DFT results

Q: What does RPBE give for Ir substituting for Al at the asymmetric 52.2° grain boundary (3 -4 0)/(2 -11 10) (Σ75) in CsCl-type IrAl (lowest arrangement found, 5.95 antisite atoms per nm²) (remark: not checked against measurements)?
A: The mean segregation energy per antisite atom (segregated state minus substitutional state in bulk IrAl) is -1.46 eV.